Simulation summary

## CoAl2 (P4/mmm, No. 123), neutral Al monovacancy, 24-atom simulation cell, Al-rich chemical potentials
r²SCAN+rVV10 results
defect formation energy: 2.3 eV

## Cd4Zn3S4Se3 (R3m, No. 160), neutral Zn monovacancy (next to 4 S), 42-atom simulation cell, with respect to the elemental phases
PET-OMat-S (machine-learned potential) results
defect formation energy: 3.4 eV

## Tl2Cr2PbO8 (R-3m, No. 166), neutral Cr antisite on the Tl site, 26-atom simulation cell, with respect to the elemental phases
LDA results
remark: doubtful: it includes the strain energy of another functional's geometry
defect formation energy: 1.0 eV

## K3H2F (I4/mmm, No. 139), neutral K monovacancy (next to 4 F and 2 H), 30-atom simulation cell, with respect to the elemental phases
BLYP results
remark: doubtful: it includes the strain energy of another functional's geometry
defect formation energy: 3.1 eV

## Cd2Zn4S5Se (Cm, No. 8), neutral interstitial Se, 36-atom simulation cell, with respect to the elemental phases
r2SCAN results
defect formation energy: 1.9 eV

## Rb2CrF6 (Fm-3m, No. 225), neutral interstitial Rb, 36-atom simulation cell, with respect to the elemental phases
optB88-vdW results
remark: doubtful: it includes the strain energy of another functional's geometry
defect formation energy: -3.5 eV

## La2NbIr4Ge3 (P-4m2, No. 115), neutral La monovacancy, 30-atom simulation cell, with respect to the elemental phases
r2SCAN results
defect formation energy: 4.5 eV

## In3GaAl3P7 (Imm2, No. 44), neutral In monovacancy (site 3 of 3), 28-atom simulation cell, with respect to the elemental phases
vdW-DF3-opt2 results
remark: doubtful: it includes the strain energy of another functional's geometry
defect formation energy: 4.0 eV

## TiNbV (P4/nmm, No. 129), neutral O interstitial defect, 24-atom simulation cell, with respect to the elemental phases
PBEsol results
defect formation energy: -3.0 eV

## Mg3ZnSn2O8 (Imm2, No. 44), neutral Mg monovacancy (6-fold site), 28-atom simulation cell, with respect to the elemental phases
MACE-MPA-0 (machine-learned potential) results
defect formation energy: 7.8 eV

## Y4SiPTe2 (P2/m), neutral Y vacancy (next to 2 P, 1 Si and 3 Te), 32-atom cell, from the pure elements
PET-OMat-S (machine-learned potential) results
defect formation energy: 3.5 eV

## Cd8S7Se (Pmm2, No. 25), neutral S antisite on the Cd site (site 5 of 6), 32-atom simulation cell, with respect to the elemental phases
r²SCAN+D3(BJ)-ATM results
defect formation energy: 3.4 eV